crystal & system & method & remark & vertical optical emission energy, defect to valence band, charge -1 before capture [eV] & Franck-Condon photoionization energy for hole release from charge 0 [eV] \\
\hline
monoclinic HfO$_{2}$ & $\mathrm{Cr_{Hf}}$, overall spin moment 2 μB when the defect charge is 0, 3 μB when it is -1 & DD-r2SCAN & the host also self-traps holes; such values missed their lab check & 0.56 & 2.94 \\